1. one In atom on defect-free freestanding single-layer 1T-SnS2: r²SCAN+rVV10 (remark: this method missed its lab check; a lower state that displaces an atom of the sheet isn't counted) energy relative to bulk In at its deepest site 0.37 eV